Al₄Co₂TaTi (P4mm), neutral Ti-on-Ta antisite, 32-atom cell, from the pure elements by DFT-r2SCAN -> ΔE_f -0.46 eV